First-principles data

Calculations on CsRbSbF5 (Amm2) with WC (remark: doubtful: it includes the strain energy of another functional's geometry) yield a Rb2SbF5–Cs2SbF5 mixing energy (Cmcm endmembers as reference) of 3.026 meV atom⁻¹.